{"formula": "model 2 of the a-HfO2/a-SiO2 interface with a nearby O vacancy and added N", "case": "d_int = 1.0 Å (in a-HfO2, from interface #1)", "xc": "r²SCAN", "remark": "one site in one model; includes a wider rearrangement of the stack; an unsure charge correction; the same calculation in HSE06 missed its lab check", "transition level above valence band of amorphous HfO2 (+5/+4) [eV]": 0.55, "transition level above valence band of amorphous HfO2 (+4/+2) [eV]": 1.03, "transition level above valence band of amorphous HfO2 (+4/0) [eV]": 1.06}
{"formula": "the reaction Rh(CH2CHCH2)(CO)2* → Rh(CO)2* + CH2CHCH2* on Si-terminated MnP-type RhSi(011) (axes b < a < c) precovered with 12.6 H per nm²", "case": "1.58 nm² cell", "xc": "rev-vdW-DF2", "remark": "this method missed its lab check on clean surfaces' barriers; the surface itself rearranges; the layer rearranges into a higher form than its reference, and a lower one may exist; only an estimate, as no saddle converged", "energy of the transition state relative to the gas-phase reactant [eV]": -1.17, "energy of the transition state less that on the clean surface, both relative to the gas [eV]": 1.50}
{"formula": "antipolar orthorhombic Pbca ZrO2 with an yttrium cation fraction of 12.5% and a compensating oxygen-vacancy concentration of 3.12% of O sites", "case": "in-plane cell vectors of the polar phase's (111) plane scaled by +2% biaxial strain, own orientation of lowest energy, one special quasi-random Zr28Y4O62 cell", "xc": "LDA", "remark": "not checked against measurements", "shortest edge of the pseudocubic cell [Å]": 5.081, "middle edge of the pseudocubic cell [Å]": 5.134, "longest edge of the pseudocubic cell [Å]": 5.235}
{"formula": "amorphous Ga-Zn-O with Ga:Zn = 2:1", "case": "O atom (bonded to 1 Ga and 2 Zn at 1.82 to 1.91 Å) (the lower in coupling of 2 such), pristine, quenched model 4", "xc": "r²SCAN", "remark": "such values missed their lab check; a learned potential made the glass", "quadrupole coupling C_Q of ¹⁷O [MHz]": 4.63, "field-gradient asymmetry η": 0.28}
{"formula": "clean GaN(10-10) surface", "case": "ordered monolayer of the phosphonic acid C12H11O3P (R-PO(OH)2 → RPO3H* + H*, R = biphenyl-4-yl, H* on a surface anion)", "xc": "r2SCAN+rVV10 on rev-vdW-DF2 geometries", "remark": "not checked against measurements; a small difference, which magnifies errors; at one density or more, protons moved, so the layer isn't quite the equation's product", "reaction energy per added molecule (on going from 2.43 to 3.04 per nm², negative if favourable) [eV]": -6.9, "reaction energy per added molecule (on going from 3.04 to 4.06 per nm², negative if favourable) [eV]": -2.8}
{"formula": "GaSb-I", "case": "K_Ga defect", "xc": "HSE06", "remark": "a further charge may be stable", "highest stable charge [e]": 0.00, "lowest stable charge [e]": -2}
{"formula": "bare monoclinic ZrO2(-111) slab", "case": "one impact of a neutral 25 eV Ar atom, along the surface normal, aiming point 0.1 Å from the uppermost Zr atom, trajectory missing O at the top by 1.71 Å and Zr 0.9 Å below the top by 0.10 Å, 0 K slab, depth d > 0 below the host's highest atom, d < 0 above it", "xc": "r2SCAN molecular dynamics", "remark": "one trajectory, not a mean", "depth of the projectile (at 1.2 fs) [Å]": -3.52, "depth of the projectile (at 7.1 fs) [Å]": -2.87, "depth of the projectile (at 13 fs) [Å]": -2.22, "depth of the projectile (at 18.9 fs) [Å]": -1.57, "depth of the projectile (at 24.9 fs) [Å]": -0.96, "depth of the projectile (at 30.2 fs) [Å]": -0.62}
{"formula": "gas-phase oxidative-addition pathway from PtCl2(CO) + Cl2 to PtCl4(CO)", "xc": "ωB97M-V//ωB97X-D3(BJ)", "remark": "this method missed its lab check on transition metals' reaction enthalpies", "reaction enthalpy at 298 K [kJ/mol]": -39.3, "Gibbs energy of reaction at 100 °C and 1 bar [kJ/mol]": 16.8, "Gibbs energy of reaction at 200 °C and 1 bar [kJ/mol]": 32.1, "Gibbs energy of reaction at 300 °C and 1 bar [kJ/mol]": 47.2, "Gibbs energy of reaction at 400 °C and 1 bar [kJ/mol]": 62.2}
{"formula": "BN", "sg": "#216", "case": "Ti_i defect, neutral, defect concentration 1 × 10²⁰ cm⁻³", "xc": "PBEsol (partly with r2SCAN force constants) + T-matrix and Boltzmann transport", "remark": "the same calculation in r2SCAN missed its lab check; from a small supercell, whose images affect the defect strongly", "mean phonon-defect scattering rate from the force-constant change alone (3 THz) [ns⁻¹]": 0.35, "mean phonon-defect scattering rate from the force-constant change alone (4 THz) [ns⁻¹]": 1.2, "mean phonon-defect scattering rate from the force-constant change alone (6 THz) [ns⁻¹]": 7.1, "mean phonon-defect scattering rate from the force-constant change alone (8 THz) [ns⁻¹]": 28, "mean phonon-defect scattering rate from the force-constant change alone (12 THz) [ns⁻¹]": 210, "mean phonon-defect scattering rate from the force-constant change alone (16 THz) [ns⁻¹]": 230}
{"formula": "pristine Ir(111)", "case": "surface Ir atom (bonded to H and 9 Ir; level with the adsorbate-free surface's top heavy atom; one of 4 alike) beside the adsorbed product of the step SiH3* → SiH2* + H* (earlier: SiH4 dissociates at its bond to H), areal coverage of 0.98 per square nanometer", "xc": "RPBE ΔSCF on r2SCAN+rVV10 geometries", "remark": "its lab check passed, but had no case like this; one H had left the Si atom beforehand, which the equation doesn't show; the product may have lower forms", "core-level Ir 4f7/2 binding energy (from the Fermi level, calibrated to one measured line) [eV]": 60.36, "core-level Ir 4f7/2 binding-energy shift (relative to the substrate's own line) [eV]": -0.45}
{"formula": "pristine Co(0001)", "case": "ordered monolayer of the amine C10H6F17N (R-NH2 → RNH2*, R = 1H,1H,2H,2H-perfluorodecyl), coverage 2.72 molecules nm⁻², 1 per surface cell", "xc": "BEEF-vdW on rev-vdW-DF2 geometries", "remark": "this kind of calculation missed its lab check; such changes were mostly too negative", "change in work function on coating [eV]": -1.01}
{"formula": "α-cristobalite SiO2(101) with 4.9 single silanols per nm²", "case": "O atom (in C5H5MgO3; bonded to C and O; accepting an H bond from O; one of 2 alike) of the adsorbed product of the step O-Mg(C5H5)* + O3 → O-Mg(C5H5O3)* (earlier: MgCp2 binds at O-H and loses Cp as CpH), coverage 0.61 per nm²", "xc": "PBEsol ΔSCF on r2SCAN+rVV10 geometries", "remark": "not checked against measurements; the product may have lower forms; less sure, as electrons probably drifted into a level that the hole pulls down", "core-level O 1s binding-energy shift (relative to O bonded to O in gaseous O3) [eV]": -3.46}